Simulation summary

1. AlBP2 (P-4m2), lattice parameters set to AlBAs2 values: r2SCAN0 calculated direct gap E_g,dir 2.442 eV